First-principles data

## trigonal Ga4Al2P3Sb3 (space group #156), point defect Ga_Al⁰ (next to 3 P and 1 Sb), 36-atom simulation cell
DFT-r2SCAN results
mean outward shift of the defect site's first shell of neighbours: 0.003 Å
largest shift of a host atom: 0.014 Å

## triclinic MgZn7S7Te (space group #1), point defect Mg_Zn⁰ (site 2 of 7), 32-atom simulation cell
DFT-HSE06 results
mean outward shift of the defect site's first shell of neighbours: 0.067 Å
largest shift of a host atom: 0.102 Å

## hexagonal Ti3ZnN (space group #194), point defect N_Zn⁰, 30-atom simulation cell
DFT-r2SCAN results
mean outward shift of the defect site's first shell of neighbours: 0.012 Å
largest shift of a host atom: 0.105 Å

## BaMgPdZn (space group R3m), neutral Mg-on-Pd antisite, 32-atom cell
DFT-r2SCAN results
mean outward shift of the defect site's first shell of neighbours: 0.047 Å
largest shift of a host atom: 0.139 Å

## tetragonal MnFeGa2 (space group #123), point defect Fe_Mn⁰, 32-atom simulation cell
DFT-r2SCAN results
mean outward shift of the defect site's first shell of neighbours: -0.019 Å
largest shift of a host atom: 0.049 Å

## orthorhombic ordered Hg0.5Zn0.5Te (space group #33), point defect V_Hg⁰, 32-atom simulation cell
DFT-r2SCAN results
mean outward shift of the defect site's first shell of neighbours: -0.234 Å
largest shift of a host atom: 0.260 Å

## hexagonal Y2AuCuSi2 (space group #187), point defect V_Si⁰ (next to 3 Au), 24-atom simulation cell
DFT-r2SCAN results
mean outward shift of the defect site's first shell of neighbours: -0.055 Å
largest shift of a host atom: 0.055 Å

## tetragonal VFeRh14 (space group #123), point defect Fe_Rh⁰ (site 2 of 5), 32-atom simulation cell
DFT-r2SCAN results
mean outward shift of the defect site's first shell of neighbours: -0.005 Å
largest shift of a host atom: 0.011 Å

## monoclinic ordered Ta0.5Nb0.5P (space group #5), point defect V_Nb⁰ (site 2 of 2), 36-atom simulation cell
DFT-r2SCAN results
mean outward shift of the defect site's first shell of neighbours: -0.020 Å
largest shift of a host atom: 0.066 Å

## orthorhombic Ru2PtCuAl2 (space group #65), point defect Ru_Cu⁰, 24-atom simulation cell
DFT-r2SCAN results
mean outward shift of the defect site's first shell of neighbours: 0.048 Å
largest shift of a host atom: 0.086 Å

## trigonal titanium(III) sulfide (space group #163), point defect V_Ti⁰ (site 1 of 3), 40-atom simulation cell
DFT-r2SCAN results
mean outward shift of the defect site's first shell of neighbours: 0.045 Å
largest shift of a host atom: 0.116 Å

## cubic Mo6CoAg (space group #200), point defect Co_Ag⁰, 32-atom simulation cell
DFT-PBEsol results
mean outward shift of the defect site's first shell of neighbours: -0.061 Å
largest shift of a host atom: 0.062 Å

## hexagonal ordered Ba0.5Sr0.5 (space group #194), point defect Sr_Ba⁰, 36-atom simulation cell
DFT-r2SCAN results
mean outward shift of the defect site's first shell of neighbours: -0.025 Å
largest shift of a host atom: 0.030 Å

## monoclinic In4Ga2P3Sb3 (space group #5), point defect Ga_P⁰ (next to 1 Ga and 3 In), 24-atom simulation cell
DFT-r2SCAN results
mean outward shift of the defect site's first shell of neighbours: 0.048 Å
largest shift of a host atom: 0.170 Å

## hexagonal Y6RhIn2 (space group #189), point defect V_Y⁰ (14-fold site), 27-atom simulation cell
DFT-r2SCAN results
mean outward shift of the defect site's first shell of neighbours: -0.279 Å
largest shift of a host atom: 0.525 Å

## rhombohedral Y2Sc2In3N7 (space group #160), point defect V_In⁰ (site 1 of 3), 42-atom simulation cell
DFT-r2SCAN results
mean outward shift of the defect site's first shell of neighbours: 0.124 Å
largest shift of a host atom: 0.134 Å

## LaScGa2 (space group Fm-3m), neutral Sc-on-La antisite, 32-atom cell
DFT-r2SCAN results
mean outward shift of the defect site's first shell of neighbours: -0.181 Å
largest shift of a host atom: 0.181 Å

## orthorhombic SrMg5Zn2 (space group #71), point defect V_Mg⁰ (10-fold site), 24-atom simulation cell
DFT-r2SCAN results
mean outward shift of the defect site's first shell of neighbours: -0.039 Å
largest shift of a host atom: 0.069 Å

## rhombohedral Ca3Mg8La (space group #160), point defect Mg_La⁰, 48-atom simulation cell
DFT-r2SCAN results
mean outward shift of the defect site's first shell of neighbours: -0.035 Å
largest shift of a host atom: 0.083 Å

## trigonal Ca3Fe3Si2SbO14 (space group #150), point defect Sb_Fe⁰, 46-atom simulation cell
DFT-r2SCAN results
remark: not the ground state
mean outward shift of the defect site's first shell of neighbours: 0.002 Å
largest shift of a host atom: 0.504 Å

## trigonal In2AlPSb2 (space group #156), point defect V_Sb⁰ (site 2 of 4), 48-atom simulation cell
DFT-r2SCAN results
mean outward shift of the defect site's first shell of neighbours: -0.264 Å
largest shift of a host atom: 0.478 Å

## hexagonal Pu2Ir3Rh3B4 (space group #191), point defect Ir_Rh⁰, 24-atom simulation cell
DFT-PBEsol results
mean outward shift of the defect site's first shell of neighbours: 0.008 Å
largest shift of a host atom: 0.009 Å

## cubic VCrFeSi (space group #216), point defect Si_Cr⁰, 32-atom simulation cell
DFT-PBEsol results
mean outward shift of the defect site's first shell of neighbours: 0.056 Å
largest shift of a host atom: 0.080 Å

## Ba3MgLa3Se8 (space group R-3m), neutral Se vacancy (6-fold site), 30-atom cell
DFT-r2SCAN results
mean outward shift of the defect site's first shell of neighbours: -0.028 Å
largest shift of a host atom: 0.051 Å

## tetragonal BaMgAu2Ga (space group #119), point defect Mg_Au⁰, 25-atom simulation cell
DFT-r2SCAN results
mean outward shift of the defect site's first shell of neighbours: -0.007 Å
largest shift of a host atom: 0.134 Å

## WPd2 (space group I4/mmm), neutral Pd-on-W antisite, 27-atom cell
DFT-r2SCAN results
mean outward shift of the defect site's first shell of neighbours: 0.019 Å
largest shift of a host atom: 0.042 Å

## orthorhombic Y3Sc2In2N7 (space group #44), point defect V_N⁰ (site 2 of 7), 28-atom simulation cell
DFT-r2SCAN results
mean outward shift of the defect site's first shell of neighbours: 0.080 Å
largest shift of a host atom: 0.151 Å

## tetragonal BaAl2Sn2 (space group #129), point defect V_Ba⁰, 30-atom simulation cell
DFT-r2SCAN results
mean outward shift of the defect site's first shell of neighbours: -0.041 Å
largest shift of a host atom: 0.109 Å

## monoclinic InGa5Al2P8 (space group #6), point defect V_Ga⁰ (site 3 of 5), 32-atom simulation cell
DFT-r2SCAN results
mean outward shift of the defect site's first shell of neighbours: 0.002 Å
largest shift of a host atom: 0.106 Å

## cubic RbMgBO3 (space group #198), point defect V_Mg⁰, 24-atom simulation cell
DFT-r2SCAN results
mean outward shift of the defect site's first shell of neighbours: 0.133 Å
largest shift of a host atom: 0.249 Å

## orthorhombic Sr3Pd4Sb4 (space group #47), point defect Pd_Sb⁰ (10-fold site), 33-atom simulation cell
DFT-r2SCAN results
mean outward shift of the defect site's first shell of neighbours: -0.038 Å
largest shift of a host atom: 0.192 Å

## TiAu2Sn (space group P4/mmm), neutral Au vacancy, 32-atom cell
DFT-r2SCAN results
mean outward shift of the defect site's first shell of neighbours: -0.049 Å
largest shift of a host atom: 0.135 Å